Simulation summary

Cu atom inserted into amorphous Sc2O3, averaged over cells with only the lowest-energy site of each counted | PBEsol on r2SCAN geometries (remark: not checked against measurements; a learned potential made the glass) | (2+/1+) charge transition level above the VBM: 1.11 eV | (1+/1−) charge transition level above the VBM: 3.13 eV